First-principles data

crystal  space group  case  method  remark  result
m-HfO2  -  oxygen-site nitrogen adjacent to oxygen-site nitrogen (N_O–N_O), charge +3, spin 1/2, on the O site with 3 Hf at a mean 2.08 Å and the O site with 3 Hf at a mean 2.08 Å, about C1 symmetry, nucleus: Hf with 5 O at 2.00 to 2.11 Å and 2 N at 2.28 to 2.33 Å, 2.28 Å from the atom with the most spin  r2SCAN on HSE06 geometries  -  net unpaired spin inside the atomic Voronoi polyhedron 0.068 electrons
amorphous Si40C44H60 (SiC:H, [H] = 42 at.%)  -  reaction Si-C + H2 → Si-H + H-C of one molecule with one Si-C bond, at one 1.88 Å bond picked as typical, with the attacked Si bonded to 1 H and 3 C, and the leaving C to 2 H and 2 Si at angles of 108°, 111° and 112° to the bond  r2SCAN on r2SCAN+rVV10 geometries  not checked against measurements; the glass is a bond-switching model  pre-reaction complex (PRC) formation energy from the free gas molecule and the empty glass host 0.30 eV
the gas-phase dissociation HfCp(OMe)3⁺ → HfCp(OMe)2⁺ + OCH3  -  -  ωB97M-V//ωB97X-D3(BJ)  not checked against measurements  energy of dissociation at 0 K 2.37 eV
amorphous In-Ga-Zn oxide (In:Ga:Zn = 1:1:2)  -  O atom (bonded to 2 Ga and 1 Zn; 2.83 Å from the defect) at an O vacancy holding one H (charge +1; as H on metal; the missing O was bonded to 1 Ga and 2 Zn; nearest metals Ga at 1.8 Å, Zn at 2.0 Å, Zn at 2.5 Å, Zn at 3.5 Å and Zn at 3.7 Å)  r2SCAN meta-GGA  not checked against measurements; a learned potential made the glass; without the cell's charged background, about 0.2 eV higher per unit of positive charge; with the core hole its sign may differ  initial-state O 1s binding energy relative to the average for oxygen in the defect-free film 0.36 eV; change in the atom's initial-state O 1s binding energy on introducing the defect 0.30 eV
amorphous In-Ga oxide (In:Ga = 1:2)  -  Ga atom (bonded to 4 O at 1.81 to 1.87 Å), defect-free, quenched sample 2  HSE06 on r2SCAN geometries  such values missed their lab check; a learned potential made the glass  ⁷¹Ga C_Q 16.8 MHz
reaction RuCp2* → Ru(Cp)* + (Cp)* on Ru(10-15) precovered with 1.8 (Cp) per nm²  -  1.69 nm² cell  harmonic transition-state theory on optB88-vdW//rev-vdW-DF2  the same calculation in rev-vdW-DF2 missed its lab check on clean surfaces' barriers; the barrier may be too high, as the path starts above the reactants' lowest state; may be too fast, as any rise to the separated fragments isn't counted  log10(k_f/s⁻¹) at 200 °C 6.8; log10(k_f/s⁻¹) at 300 °C 7.9; log10(k_f/s⁻¹) at 400 °C 8.6; log₁₀ of the reaction probability per gas-surface collision at 300 °C, without blocking by the layer 0.0
IrF on B/Ir(211) at an B precoverage of 16.4 atoms/nm²  -  1.09 nm² cell  rev-vdW-DF2  this method missed its lab check on clean surfaces  formation energy w.r.t. Ir(s) + HF(g) + H2(g) -0.82 eV; shift in adsorption energy vs. the clean surface (positive if weaker) -0.58 eV
rutile TiO2 with 2 Ti replaced by Al and 1 oxygen vacancy in a supercell of 8 formula units  -  lowest arrangement found, (110) film at -2% biaxial strain, space group Cm, the ideal rutile cell's axes a ≤ b, single domain at 0 K and fixed strain  DFT (PBEsol)  the same calculation in r2SCAN+rVV10 missed its lab check; undoped rutile TiO2 comes out much too soft  smallest eigenvalue of the static dielectric tensor 20.8; middle eigenvalue of ε_static 22.1; static relative permittivity ε_r (maximum principal value) 38.7
TiN(001)/monoclinic ZrO2(010)/TiN(001) capacitor with excess oxygen (5.5 atoms/nm²)  -  O atom (bonded to 3 Zr at 2.08 to 2.24 Å and 1 La at 2.34 Å; bonded to the added La; 4.6 Å into the monoclinic ZrO2(010) from the electrode's outer plane) at La on Zr's site (2.8 Å into the monoclinic ZrO2(010) from the electrode's outer plane) in a stack  r2SCAN ΔSCF  atoms' shifts narrowly missed their lab check; one small model of the interface; includes a wider rearrangement of the stack  XPS binding-energy shift of O 1s from the same atom's defect-free value -0.32 eV
amorphous InGaZnO4 with 6.9 OH groups/nm²  -  surface O atom (bonded to Ga, Zn and In, and to Zn of the adsorbate; 2.1 Å below the adsorbate-free surface's top heavy atom) beside the adsorbed product of the step O-ZnEt* + H2O → O-Zn(OH)* + C2H6 (earlier: ZnEt2 binds at O-H and loses Et as C2H6), coverage 0.86 per nm²  HSE06 ΔSCF on r2SCAN+rVV10 geometries  its lab check passed, but had no case like this; one small patch, and a learned potential made the glass; the surface is metastable, as it has a lower form; the product may have lower forms  E_B(O 1s) (adsorbate-free surface E_vac = 0, calibrated to one experimental line) 535.02 eV; ΔBE(O 1s) vs. the substrate peak 0.48 eV
gaseous IrBr  -  -  ωB97M-V//PBE0-D3(BJ)  spin-orbit coupling is treated only roughly  ground-state spin multiplicity, M = 2S + 1 3
hexagonal La2O3  P-3m1  Fe on La's site, in its lowest form at each charge  HSE06 hybrid DFT  the supercell may bias an open shell's anisotropy; not checked against measurements  change in charged-state formation energy at E_F = VBM, q = +2, hydrostatic ΔV/V = -1.5% -10 meV; change in charged-state formation energy at E_F = VBM, q = +2, hydrostatic ΔV/V = +1.5% -2 meV; formation energy at -2% (001) biaxial strain relative to the unstrained crystal, charge state +2, Fermi level at the valence band maximum -256 meV; formation energy at +2% (001) biaxial strain relative to the unstrained crystal, charge state +2, Fermi level at the valence band maximum 340 meV; formation enthalpy change of the defect in charge state +2 with uniaxial loading along [100] to -1% strain, preferred orientation, Fermi energy at the valence-band edge 13 meV; formation enthalpy change of the defect in charge state +2 with uniaxial loading along [100] to +1% strain, preferred orientation, Fermi energy at the valence-band edge 35 meV
oxygen vacancy (V_O) close to the interface between amorphous SiO2 and amorphous InGaZnO4 (model 2)  -  4.4 Å into the amorphous InGaZnO4 from interface 2, at a site bonded to 1 Ga + 1 In + 1 Zn  HISS  one site in one model; shallow levels aren't counted; the defect moves or rebonds away from this site; a lower structure may be missing  stable charge q between the valence and conduction band edges of a-InGaZnO4 2 e
Al/Sc-terminated Al3Sc(111) with adsorbed CH3CHNCH3  -  -  RPBE//rev-vdW-DF2  the same calculation in rev-vdW-DF2 missed its lab check on binding energies  adsorption Gibbs free energy ΔG_ads(T, p) at T = 200 °C and p = 10 Pa, harmonic approximation 0.77 eV; adsorption Gibbs free energy ΔG_ads(T, p) at T = 300 °C and p = 10 Pa, harmonic approximation 1.06 eV; adsorption Gibbs free energy ΔG_ads(T, p) at T = 400 °C and p = 10 Pa, harmonic approximation 1.34 eV
a-In-Zn-O (cation ratio In:Zn = 1:1)  -  O atom (bonded to 4 In; 2.65 Å from the defect) at interstitial H (charge -1; as a hydroxyl; nearest metals Zn at 2.0 Å, In at 2.4 Å, In at 2.7 Å, In at 2.7 Å and In at 3.0 Å)  r2SCAN meta-GGA  such values missed their lab check; a learned potential made the glass; metals trap two of the electrons, and in HSE06 such forms are almost never as stable as charge +1  C_Q(¹⁷O) 2.34 MHz; quadrupolar asymmetry 0.08
single Mn adatom on suspended graphene with a tetravacancy made by removing one C atom and its three neighbours, each of its 6 edge atoms terminated by one H  -  at the transition state for passing through  r2SCAN+rVV10  -  out-of-plane distance from the centre plane of the sheet 0.16 angstrom; net Bader charge of Mn 0.89 e; Hirshfeld spin moment of Mn 3.24 μB; total magnetisation 3 μB; shortest manganese–carbon distance 2.04 angstrom; deformation energy of the sheet 0.98 eV
lone F adatom on free-standing phosphorene-like (puckered) monolayer GeS  -  -  dielectric-dependent range-separated hybrid r2SCAN  one charge is never the lowest in HSE06 (negative U); such values missed their lab check  charge-state transition level (0/+) referenced to the VBM 1.76 eV; charge-state transition level (0/+) under the CBM 1.70 eV; ε(+1/0) vs. vacuum -4.38 eV; charge-state transition level (-/0) referenced to the VBM 1.43 eV; charge-state transition level (-/0) under the CBM 2.03 eV; ε(0/-1) vs. vacuum -4.71 eV
solid Ru(cod)(C7H7F) (C7H7F has SMILES Cc1ccc(F)cc1)  -  molecular crystal, space group P21/c, 4 formula units per primitive cell, an ordered model of a disordered crystal  r2SCAN-D4//rev-vdW-DF2  the same calculation in rev-vdW-DF2 missed its lab check on differences between like compounds  static sublimation energy without vibrational contributions 101.7 kJ/mol; enthalpy of sublimation at 298 K, estimated as the static sublimation energy minus 2RT 96.8 kJ/mol; change in D4 dispersion energy on sublimation (static, gas minus crystal) 65.6 kJ/mol
first activated complex in the rupture of the Si–N bond of Si(NHSiH3)2(NH2)–NHSiH3 (a cluster mimicking silicon nitride) by OH⁻ in aqueous medium  -  3 further explicit waters, etchant at 1 mol/L, associative path; at this point: Si-O forms  B3LYP-D4/C-PCM  -  length of the Si–N bond to the leaving group 1.725 angstrom; unsigned wavenumber of the imaginary mode 125 cm⁻¹; r(Si–O, forming) 2.565 angstrom; angle of the bond being formed to the leaving-group bond 76 deg
amorphous In-Ga-Zn oxide (In:Ga:Zn = 1:3:6)  -  O vacancy holding one H (charge -1; with two electrons trapped on metals)  r2SCAN meta-GGA  not checked against measurements; a learned potential made the glass; without the cell's charged background, about 0.2 eV higher per unit of positive charge; with the core hole its sign may differ; some sites may ionize in a larger cell; some sites aren't minima in HSE06; some sites include a lasting rearrangement of the glass; most sites are probably less stable than at charge +1  average over 12 defect sites of the mean initial-state O 1s core-level binding-energy shift of O atoms within 4 Å of the defect, relative to the same atoms without the defect -0.05 eV; initial-state O 1s binding energy shift (averaged over O atoms within 4 Å of the defect, relative to the same atoms in the defect-free structure, minimum of 12 sites) -0.17 eV; highest of 12 per-site averages of the initial-state O 1s XPS binding energy shift for oxygen within 4 Å of the defect, with respect to the same atoms in its absence 0.18 eV
the gas-phase dissociative ionization e⁻ + NEt3 → NEt2 + C2H5⁺ + 2 e⁻  -  parent molecule: triethylamine  PBE0-D3(BJ)//ωB97X-D3(BJ)  -  minimum energy thermochemically required for the reaction at 0 K 11.13 eV
S + Fe system (two neutral atoms in free space)  -  lowest electronic state found, spin-unrestricted  scalar-relativistic CCSD(T)  unlike r2SCAN's  excess of α over β electrons at an interatomic distance of 1.2 Å 0.00; excess of α over β electrons at an interatomic distance of 1.3 Å 2; excess of α over β electrons at an interatomic distance of 1.4 Å 2
polar orthorhombic (Pca21) HfO2 with V on 3.12% of the cation sites and N on 1.56% of the anion sites  -  stress-free, one quasi-random Hf31VO63N cell, single domain, axis 1 the long one and 3 along the polarization as counted from fluorite  r2SCAN+rVV10  not checked against measurements  C44 94 GPa; C55 88 GPa; C66 135 GPa
gas-phase reaction OsO4 → OsO3 + O  -  -  a collision-limit estimate on r2SCAN-D4//PBE0-D3(BJ)  not checked against measurements  upper bound on log10(k∞/s⁻¹) at 200 °C -35.8; upper bound on log10(k∞/s⁻¹) at 300 °C -26.4; upper bound on log10(k∞/s⁻¹) at 400 °C -19.8
the reactant complex of the gas-phase ligand exchange MoOCl3 + BH3 → MoH(O)Cl2 + BH2Cl  -  doublet  r2SCAN-D4//ωB97X-D3(BJ)  not checked against measurements  relative enthalpy at 298 K (vs. separated reactants) -89.3 kJ/mol
As2Se3  C2/m  selenium-site germanium (Ge_Se), on the 4i site with 3 As neighbours at a mean 2.64 Å  r2SCAN+rVV10  -  Bader charge of the Ge atom in charge state 0 0.38 e; Bader charge of the Ge atom in charge state -2 0.16 e
Cu2O(100) with 5.6 bridging OH per nm² (a model of copper's native oxide)  -  tetraisopropoxohafnium adsorbed, 1.43 nm² cell, gas at 10 Pa  transition-state theory on optB88-vdW//r2SCAN+rVV10  not checked against measurements; crowded by its periodic images; includes a rearrangement of the surface  log10 θ_eq of the intact molecule at 250 °C, neglecting reactions -1.9
clean Si0.5Ge0.5(001) 2x1  -  reaction AsH3(g) → AsH2* + H* (dissociative adsorption) at the two atoms of one dimer (bare Si and bare Si), 2.46 nm² cell  r2SCAN+rVV10  one random arrangement of the alloy  zero-point vibrational energy (ZPVE) correction to the barrier height, measured from the adsorbed state -0.08 eV; ΔZPE of the transition state relative to the separated reactants -0.01 eV; change in zero-point energy on adsorption, before reaction 0.07 eV; zero-point vibrational contribution to the energy of reaction, with the separated reactants as the zero of energy and the product as the final state 0.06 eV
non-crystalline In2O3  -  In atom (neighbours O at 2.07, 2.07, 2.15, 2.15 and 2.29 Å; nearest metal In at 3.24 Å; 2.43 Å from the defect) at an O vacancy (charge +2; the missing O was bonded to 3 In; nearest metals In at 2.4 Å, In at 2.6 Å, In at 2.8 Å, In at 3.8 Å and In at 3.9 Å)  LAK on r2SCAN geometries  such values missed their lab check, which had only other elements; a learned potential made the glass  ¹¹⁵In nuclear quadrupole coupling constant (C_Q) -280 MHz; quadrupolar asymmetry 0.75
layer of C adatoms on ScSi(010) with Sc/Si termination (c < a < b setting)  -  1.16 nm² cell  optB88-vdW//rev-vdW-DF2  not checked against measurements; the surface itself rearranges; may be far too high, as forms that rebuild the surface were set aside  ΔE_f per adsorbate at 10.3 nm^-2 vs. CH4(g) and H2(g), mean 1.97 eV
α-cristobalite SiO2(101) with 4.9 single silanols per nm²  -  etch step (*O)3SiBr + HF(g) + H2O(g) → (*O)2SiBrF + *OH + H2O(g) (HF breaking the Si-O back bond, with H2O as the proton's relay), 1.63 nm² cell  HSE06-D3(BJ)//r2SCAN+rVV10 with a CCSD(T) cluster correction  not checked against measurements  ΔE_ads of the co-adsorbed reactant pair (negative if favorable) -1.19 eV; relative energy of the separated products (separated reactants = 0) 0.74 eV; reaction energy from separated reactants to adsorbed products 0.06 eV
oxidation of the Ge–Ge bond in the germanium cluster model GeH(GeH3)(OH)–GeH3 by peracetic acid in aqueous solution  -  3 further explicit waters, etchant at 1 mol/L, multistep oxidation  ωB97M-V/C-PCM//B3LYP-D4  this method missed its lab check; probably too high, as this functional overestimates saddles with a long O-O bond; ωB97M-V's barriers for Ge and SiGe are far above those from measured etch rates  activation free energy at 25 °C (largest rise from the reactants or any earlier minimum) 115.0 kJ/mol; log10 of the Eyring rate constant per bond (s⁻¹) at 25 °C and 1 M etchant -7.3